Crystal & Space group & Functional & Volume [Å³ per atom] \\
\hline
orthorhombic SnTiO$_2$Se & Pmm2, #25 & DFT-PBEsol & 17 \\
tetragonal indium gallium antimonide (In$_2$GaSb$_3$) & I-4m2, #119 & DFT-PBE & 34 \\